Relaxed structures from a DFT study of the gas-phase ligand exchange NiCl2 + Ga(CH3)3 → Ni(CH3)Cl + Ga(CH3)2Cl

They can include metastable forms and fragments. Learned potentials proposed many of the starting structures.

The products' complex (3 C, 2 Cl, 1 Ga, 9 H and 1 Ni atoms, triplet), relaxed in ωB97X-D3(BJ):
16
pbc="F F F"
Ni 0.564 -0.481 -1.917
Cl 1.876 0.472 -0.324
Cl -0.649 -1.781 -0.501
Ga 0.182 -0.294 1.157
C 1.085 -1.41 2.478
H 1.683 -0.793 3.167
H 1.756 -2.123 1.977
H 0.354 -1.979 3.073
C -0.28 0.573 -3.301
H -0.849 -0.093 -3.971
H -0.963 1.308 -2.848
H 0.496 1.103 -3.879
C -1.12 1.158 1.216
H -0.728 2.016 1.785
H -1.351 1.497 0.195
H -2.057 0.828 1.691

An intermediate (3 C, 2 Cl, 1 Ga, 9 H and 1 Ni atoms, triplet), relaxed in ωB97X-D3(BJ):
16
pbc="F F F"
Ni -2.189 -0.034 0.291
Cl -1.628 1.335 -1.378
Cl -3.414 -1.759 0.145
Ga 0.301 0.243 -0.437
C -0.587 -0.093 1.593
H -0.484 0.867 2.12
H 0.385 -0.616 1.657
H -1.246 -0.755 2.184
C 0.448 -1.452 -1.399
H -0.513 -1.987 -1.397
H 0.743 -1.276 -2.445
H 1.207 -2.101 -0.935
C 1.556 1.69 -0.054
H 2.386 1.338 0.579
H 1.986 2.084 -0.988
H 1.05 2.518 0.464
